Computed values

When Ti2Co5Cu in I4/mmm is calculated with EAM (force field), the volume is 13 Å³ per atom.